{"formula": "Li2PbGeTe4", "sg": "I-42m, #121", "xc": "PBEsol", "magnetic moment per atom [Bohr magnetons per atom]": 0.00}
{"formula": "TbAl2Si2", "sg": "P-3m1, #164", "xc": "r2SCAN", "remark": "4f moments left out", "magnetic moment per atom [Bohr magnetons per atom]": 0.00}
{"formula": "magnesium bismuthate (Bi2MgO6)", "sg": "Pbcn, #60", "xc": "r2SCAN", "magnetic moment per atom [Bohr magnetons per atom]": 0.00}
{"formula": "ordered Cd0.25Zn0.75", "sg": "P63/mmc, #194", "xc": "r2SCAN+rVV10", "magnetic moment per atom [Bohr magnetons per atom]": 0.00}
{"formula": "dicalcium ferrite (Ca2Fe2O5)", "sg": "P-3m1, #164", "xc": "HSE06", "magnetic moment per atom [Bohr magnetons per atom]": 0.00}
{"formula": "Ga2SeS", "sg": "P63mc", "xc": "r2SCAN+rVV10", "magnetic moment per atom [Bohr magnetons per atom]": 0.00}
{"formula": "magnesium chromate (MgCrO4)", "sg": "I-4, #82", "xc": "r2SCAN0", "magnetic moment per atom [Bohr magnetons per atom]": 0.00}
{"formula": "Al2Te3", "sg": "P31", "xc": "HSE06", "magnetic moment per atom [Bohr magnetons per atom]": 0.00}
{"formula": "CsCuSnSe3", "sg": "C2/c, #15", "xc": "r2SCAN+rVV10", "magnetic moment per atom [Bohr magnetons per atom]": 0.00}
{"formula": "Ca2Y3O2N2H", "sg": "I4/mmm", "xc": "r2SCAN+rVV10", "magnetic moment per atom [Bohr magnetons per atom]": 0.00}
{"formula": "RbRhTe2", "sg": "R-3m, #166", "xc": "r2SCAN", "magnetic moment per atom [Bohr magnetons per atom]": 0.00}
{"formula": "Mg2Cr3N5", "sg": "Cmc21, #36", "xc": "r2SCAN", "magnetic moment per atom [Bohr magnetons per atom]": 0.70}